According to DFT (PBE), TiCuSi in P-62m has a ΔHf of -0.52 eV atom⁻¹.